First-principles data

Within HISS, a Ga dangling bond (backed by two As and one O) with added SH near the interface of Al2O3 on cation-terminated In0.5Ga0.5As(001) (0.4 Å into the In0.5Ga0.5As from interface 1, the upper cation-terminated (001) face of In0.5Ga0.5As against Al2O3) (remark: one site in one model; the site was built around H, so may be tight; a lower structure may be missing; not checked against measurements) is found to have a passivation reaction energy (negative if exothermic) exchanging atoms with orthorhombic S8 and H2 molecules (Fermi level at mid-gap of In0.5Ga0.5As) of -1.24 eV and a passivation energy ΔE_pass with H2S as precursor and 1/2 H2 as by-product (negative = exothermic), EF at midgap of In0.5Ga0.5As of -0.74 eV.